We ran r²SCAN+rVV10 on AgPS₃ in P4₂/mnm and found that its formation energy is -0.22 eV per atom.